According to r2SCAN, AgAl5 [P2/m] has a lowest zone-centre optic mode frequency (negative when imaginary) of 81.70 cm^-1.
At the PBEsol level, lime (CaO) shows a B<sub>0</sub> of 116 GPa. When it is measured, the bulk modulus is 112 GPa (298 K, isothermal).